Simulation summary

* BaPd2BiSb (No. 11): r2SCAN+rVV10 colour CIELAB (L*) 70, colour CIELAB (a*) 13, colour CIELAB (b*) 17, colour CIELAB (C*) 21
* Ra2MnNpO6 (No. 225): r2SCAN+U other spins edge below the valence band top 1.14 eV, other spins edge above the conduction band bottom 0.53 eV
* MgFeGaO4 (Imma): r2SCAN+U elastic constant (C11) 304 GPa, elastic constant (C12) 84.8 GPa, elastic constant (C13) 146 GPa, elastic constant (C22) 308 GPa, elastic constant (C23) 147 GPa, elastic constant (C33) 246 GPa
* SrPtSn2Ge (No. 107): r²SCAN states at the Fermi level per eV per atom of its element (Sr 4d) 0.16, states at the Fermi level per eV per atom of its element (Pt 5d) 0.18, states at the Fermi level per eV per atom of its element (Sn 5s) 0.046, states at the Fermi level per eV per atom of its element (Sn 5p) 0.24, states at the Fermi level per eV per atom of its element (Ge 4s) 0.014, states at the Fermi level per eV per atom of its element (Ge 4p) 0.30
* Ba2Rh2SnSi (No. 99): r2SCAN+rVV10 interband ε2 (0.5 eV) 16, interband ε2 (0.75 eV) 26, interband ε2 (1 eV) 27, interband ε2 (1.25 eV) 23, interband ε2 (1.5 eV) 15, interband ε2 (2 eV) 11
* K2TcBr2F4 (No. 12): r²SCAN energy of formation -2.29 eV per atom
* Ba2AuSn2 (No. 12): r²SCAN electrons per atom (filled shells, Sn 5p) 3.6, band centre from the Fermi level (filled shells, Sn 5p) -1.65 eV
* BaAg2SnSe2S2 (No. 5): r²SCAN r2SCAN gap without the coupling 0.58 eV
* Mn3Pd2Au6 (No. 12): r²SCAN site moments (Pd) 0.04 μB
* K2Ba2NpO6 (No. 12): r2SCAN+U mean Bader basin volume (K) 21.8 Å³, mean Bader basin volume (Ba) 25.8 Å³, mean Bader basin volume (Np) 14.3 Å³, mean Bader basin volume (O) 18.1 Å³
* Cs3Mg2SnCl9 (No. 164): r2SCAN+rVV10 hole mass (in the ab plane) 1.4 m_e, hole mass (along c) 30 m_e
* Fr2NaCoH6 (No. 164): r2SCAN shifted to the HSE06 gap refractive index at long wavelengths 1.73, electronic permittivity 3.00, refractive index at 589 nm 1.77, birefringence at long wavelengths 0.028, birefringence at 589 nm 0.032, Abbe number 29
* Mg3PtIn (No. 12): r²SCAN reflectance (450 nm) 67 %, reflectance (550 nm) 64 %, reflectance (633 nm) 64 %, reflectance (650 nm) 64 %
* NaLi2Np3Se6 (No. 12): r²SCAN effective density of valence states at 300 K 8.5e+19 per cm³, distance to the next valence band of its spin 0.04 eV, distance to the valence top of the other spin 0.15 eV
* Pd8GeTe2 (No. 12): r²SCAN mean Bader basin volume (Pd) 16.6 Å³, mean Bader basin volume (Ge) 13.0 Å³, mean Bader basin volume (Te) 19.2 Å³
* LiTl2PaSe4 (No. 10): r2SCAN shifted to the HSE06 gap+SOC refractive index at 589 nm (at 30° from a) 2.97, refractive index at 589 nm (along b) 3.10, refractive index at 589 nm (at 13° from c) 3.49
* LiAc3Mn2O9 (No. 164): r2SCAN+U quadrupole coupling size (Mn) 2.78 MHz, highest NQR line (Mn) 0.833 MHz
* K2ZrRe2N6 (No. 12): r²SCAN mean electron mass 0.56 electron masses
* Ti4ZnGeN2 (P-6m2): r²SCAN energy of formation -1.22 eV per atom
* ThCoBN (P4/nmm): r²SCAN interband ε2 (0.5 eV) 14, interband ε2 (0.75 eV) 13, interband ε2 (1 eV) 15, interband ε2 (1.25 eV) 13, interband ε2 (1.5 eV) 13, interband ε2 (2 eV) 12
* La2Pd4GeAs3 (No. 115): r²SCAN plasma frequency 3.65 eV, rms Fermi velocity 5.10 ×10⁵ m/s, resistivity times mean free path 20.6 ×10⁻¹⁶ Ω m², lowest plasma frequency 2.62 eV, highest plasma frequency 4.07 eV, resistivity times mean free path along best axis 16.4 ×10⁻¹⁶ Ω m²
* LuPt2Si (No. 62): r²SCAN elastic constant (C44) 54.7 GPa, elastic constant (C55) 76.7 GPa, elastic constant (C66) 52.1 GPa
* Ba5Er8Zn4O21 (No. 87): r2SCAN shifted to the HSE06 gap refractive index at long wavelengths 1.97, electronic permittivity 3.90, refractive index at 589 nm 2.01, birefringence at long wavelengths 0.010, birefringence at 589 nm 0.010, Abbe number 43
* Zn2InGaO5 (Cm): r²SCAN elastic constant (C46) -0.3 GPa